Computed values

gaseous La(OH)(OiPr)2⁺, doublet, cation of: hydroxodiisopropoxolanthanum / ωB97X-D3(BJ) / lowest Hirshfeld spin population on one isopropoxo ligand: 0.01 / highest Hirshfeld spin population on one isopropoxo ligand: 0.97